DFT results

Q: What does PBEsol+U give for the lanthanum titanium bismuth oxide LaTiBiO$_6$ (P312)?
A: The electron effective mass is 0.58 m_e.

Q: What does PBEsol give for the magnesium cadmium zinc selenide Mg$_2$CdZn$_5$Se$_8$ (R3m) (-3% (0001) biaxial strain, out-of-plane dimension fixed)?
A: The electron effective mass is 0.11 m_e.

Q: What does PBEsol give for thallium tetrafluoroaluminate (TlAlF$_4$) (I4/mcm) (+1.5% (110) biaxial strain)?
A: The electron effective mass is 0.54 m_e.

Q: What does PBE give for the magnesium zinc oxide MgZn$_2$O$_3$ (P3m1) (pressure: 16 GPa)?
A: The electron effective mass is 0.23 m_e.